{"compound": "Ge dangling bond backed by two Si and one Ge near the interface of SiO2 on relaxed Si0.5Ge0.5(001)", "system": "0.5 Å into the Si0.5Ge0.5 from interface 2, total charge +1, reaction: Ge-H + H on an anion → bare Ge + H2", "method": "r2SCAN + harmonic transition-state theory", "remark": "one path at one site in one model; only H's modes are counted; no tunnelling; the same calculation in HSE06 missed its lab check", "kinetic isotope effect on the forward rate, hydrogen over deuterium (at 125 °C)": 2.8, "kinetic isotope effect on the forward rate, hydrogen over deuterium (at 400 °C)": 2.0, "kinetic isotope effect on the reverse rate, hydrogen over deuterium (at 125 °C)": 1.8, "kinetic isotope effect on the reverse rate, hydrogen over deuterium (at 400 °C)": 1.9}
{"compound": "Cd-doped 4H-SiC (P6₃mc, 1.56% of C sites substituted, 7.6×10²⁰ cm⁻³)", "system": "periodic array of neutral dopants, site beside 4 Si (hexagonal), at the undoped r2SCAN lattice, site symmetry 3m, no spin-orbit coupling", "method": "HSE06 on r2SCAN geometries", "remark": "not checked against measurements", "calculated band gap of the undoped host [eV]": 3.136}
{"compound": "W(110), with half a layer of O in threefold hollows (2×1)", "system": "surface W atom (bonded to 2 O and 10 W, and to N of the adsorbate; 1.0 Å below the adsorbate-free surface's top heavy atom) beside the adsorbed product of the step Hf(NMe2)4 → Hf(NMe2)3* + NMe2*, coverage 0.88 per nm²", "method": "RPBE ΔSCF on r2SCAN+rVV10 geometries", "remark": "its lab check passed, but had no case like this; the product may have lower forms", "core-level W 4f7/2 binding energy (from the Fermi level, calibrated to one measured line) [eV]": 31.88, "core-level W 4f7/2 binding-energy shift (relative to the substrate's own line) [eV]": 0.49}
{"compound": "polar o-HfO2 co-doped on the cation sublattice with Sc (6.25%) and V (6.25%)", "system": "stress-free, one quasi-random Hf28Sc2V2O64 cell, single domain, axis 1 the long one and 3 along the polarization as counted from fluorite", "method": "r2SCAN", "remark": "not checked against measurements", "elastic constant C44 [GPa]": 80, "elastic constant C55 [GPa]": 58, "elastic constant C66 [GPa]": 99}
{"compound": "a-InZnO (In:Zn = 1:3)", "system": "O atom (bonded to 1 In and 3 Zn; 2.81 Å from the defect) at interstitial H (charge -1; as a hydroxyl; nearest metals In at 2.6 Å, Zn at 2.7 Å, In at 2.7 Å, Zn at 2.9 Å and Zn at 2.9 Å)", "method": "LAK on r2SCAN geometries", "remark": "such values missed their lab check; a learned potential made the glass; it may ionize in a larger cell; metals trap two of the electrons, and in HSE06 such forms are almost never as stable as charge +1; includes a lasting rearrangement of the glass; the sign means little, as η is near 1", "quadrupole coupling C_Q of ¹⁷O [MHz]": -2.74}
{"compound": "amorphous HfO2 with 6.7×10¹⁴ F atoms/cm²", "system": "ligand transfer F* + BBr3 → Br* + BFBr2, which hands Br to a top Hf atom (originally bonded to 5 F and 1 O), 1.19 nm² cell", "method": "r2SCAN+rVV10", "remark": "this method missed its lab check on barriers; no saddle was found; one patch of a glass that a learned potential made; the surface is metastable, as it has a lower form", "activation barrier (from the adsorbed state) [eV]": 0.87}
{"compound": "Ni grown on Ni(111) by thermal ALD with NiCp(NO) as the precursor and N2O as the co-reactant", "system": "doses: 10 Pa for 2 s then 100 Pa for 10 s, with 5 s purges", "method": "a mean-field microkinetic model on r2SCAN+rVV10//rev-vdW-DF2 (worse than guessing on published processes)", "remark": "this model missed its lab check; the model has no sink for the precursor's carbon, so any that stays limits growth; self-limited growth, with solid NiO favoured", "net Ni growth per cycle (300 °C) [atoms/nm²]": 4.3}
{"compound": "second transition state in the aqueous oxidation of the Si-Si bond of SiF-Si at a corner of a ten-atom cage cut from silicon and capped with H, as on a (111) face (a cluster model of silicon) by peracetic acid with HF", "system": "3 further explicit waters, etchant at 1 mol/L, its parts already together, multistep oxidation; at this point: Si-O forms, Si-Si breaks, O-O breaks and 2 H transfers", "method": "ωB97M-V/SMD//B3LYP-D4", "Si-Si Wiberg bond order (bond to the leaving group)": 0.78, "intrinsic atomic orbital charge on the central Si [e]": 0.78, "intrinsic atomic orbital charge on the leaving Si [e]": 0.16}
{"compound": "Si dangling bond (backed by two Si and one Ge) with added H near the interface of nitrided SiO2 on Si0.75Ge0.25(110) strained to Si", "system": "1.0 Å into the Si0.75Ge0.25 from interface 2", "method": "HSE06", "remark": "one site in one model; shallow levels aren't counted; a lower structure may be missing", "stable charge across the gap of Si0.75Ge0.25 [e]": 0.00}
{"compound": "amorphous mixed oxide of indium, gallium and zinc in the atomic proportions 10:1:1", "system": "O atom (bonded to 4 In; 3.99 Å from the defect) at an O vacancy (charge +2; the missing O was bonded to 4 In; nearest metals In at 2.1 Å, In at 2.2 Å, In at 2.5 Å, In at 2.7 Å and In at 3.0 Å)", "method": "r2SCAN", "remark": "such values missed their lab check; a learned potential made the glass; includes a lasting rearrangement of the glass", "quadrupole coupling C_Q of ¹⁷O [MHz]": 3.05, "field-gradient asymmetry η": 0.83}
{"compound": "bare Ge(100), with buckled dimers (p(2×2))", "system": "reaction AlMe2(OiPr) → AlMe(OiPr)* + Me* (dissociative adsorption), 1.28 nm² cell", "method": "r2SCAN+rVV10", "remark": "this method missed its lab check on barriers; no saddle was found; the barrier from the intact adsorbed state is unknown", "activation barrier (from the start of the path) [eV]": 0.00}
{"compound": "N on O's site near the interface of Al2O3 on Al0.25Ga0.75N(0001)", "system": "2.8 Å into the amorphous Al2O3 from interface 1, the Ga face, (0001), of Al0.25Ga0.75N against Al2O3, at a site bonded to 4 Al", "method": "r2SCAN", "remark": "one site in one model; one charge is only metastable; the glass itself may hold the carrier; the same calculation in HSE06 missed its lab check", "transition level above valence band of Al0.25Ga0.75N (+3/+2) [eV]": -0.08}